Computed values

the reaction CH3C(O)NCH* + O* → CH3C(O)NC* + OH* on Rh(111) | harmonic transition-state theory on rev-vdW-DF2 (remark: this method missed its lab check on barriers) | log10(k_f/s⁻¹) at 200 °C, per site at unit coverages -1.1 | log10(k_f/s⁻¹) at 300 °C, per site at unit coverages 1.6 | log10(k_f/s⁻¹) at 400 °C, per site at unit coverages 3.4 | lg(k_rev/s⁻¹) at 300 °C, site-normalised, unit coverages -0.1
reaction Mo(N(CH3)2)4* → Mo(N(CH3)2)3* + N(CH3)2* on Mo(110) precovered with 9.1 NH per nm², surface cell area 1.75 nm² | harmonic transition-state theory on RPBE//rev-vdW-DF2 (remark: the layer rearranges into a higher form than its reference, and a lower one may exist; the barrier may be too high, as the path starts above the reactants' lowest state; may be too fast, as any rise to the separated fragments isn't counted; the reactant is unbound in this method, so this means little) | 200 °C forward rate constant, log10(k/s⁻¹) 3.5 | 300 °C forward rate constant, log10(k/s⁻¹) 5.0 | 400 °C forward rate constant, log10(k/s⁻¹) 6.1
dissociation of adsorbed CH₃CH₂CH₂C into adsorbed CH₃CH₂CHC and H on Ru(0001) | harmonic transition-state theory on RPBE//rev-vdW-DF2 | 200 °C forward rate constant, log10(k/s⁻¹) 9.5 | 300 °C forward rate constant, log10(k/s⁻¹) 10.2 | 400 °C forward rate constant, log10(k/s⁻¹) 10.6 | lg(k_rev/s⁻¹) at 300 °C, site-normalised, unit coverages 8.6
the reaction CH3NCH2* → CH3NCH* + H* on Ir(111) | harmonic transition-state theory on optB88-vdW//rev-vdW-DF2 (remark: the same calculation in rev-vdW-DF2 missed its lab check on barriers) | 200 °C forward rate constant, log10(k/s⁻¹) 7.5 | 300 °C forward rate constant, log10(k/s⁻¹) 8.6 | 400 °C forward rate constant, log10(k/s⁻¹) 9.4 | lg(k_rev/s⁻¹) at 300 °C, site-normalised, unit coverages 4.4 | common logarithm of the reaction probability per molecule striking the surface from the gas at 300 °C 0.0
SiHCl₂* → SiCl₂* + H* on the Si-terminated tetragonal MoSi₂(112) surface | harmonic transition-state theory on RPBE//rev-vdW-DF2 | 200 °C forward rate constant, log10(k/s⁻¹) 5.6 | 300 °C forward rate constant, log10(k/s⁻¹) 6.7 | 400 °C forward rate constant, log10(k/s⁻¹) 7.5 | lg(k_rev/s⁻¹) at 300 °C, site-normalised, unit coverages 6.3
decomposition of chemisorbed or physisorbed SiI₄ to surface-bound SiI₃ and I on Co/Si-terminated CoSi(100) | harmonic transition-state theory on r2SCAN+rVV10//rev-vdW-DF2 (remark: the same calculation in rev-vdW-DF2 missed its lab check on barriers; an adsorbate has partly split; the slab's lower magnetic state isn't used; further bonds break past the saddle) | 200 °C forward rate constant, log10(k/s⁻¹) 12.2 | 300 °C forward rate constant, log10(k/s⁻¹) 12.2 | 400 °C forward rate constant, log10(k/s⁻¹) 12.3
elementary step CH₃C* → CH₂C* + H* over the silicon-terminated (021) facet of C49-phase TiSi₂ (axis convention a < c < b) | harmonic transition-state theory on RPBE//rev-vdW-DF2 | 200 °C forward rate constant, log10(k/s⁻¹) -0.2 | 300 °C forward rate constant, log10(k/s⁻¹) 1.9 | 400 °C forward rate constant, log10(k/s⁻¹) 3.4 | lg(k_rev/s⁻¹) at 300 °C, site-normalised, unit coverages 5.8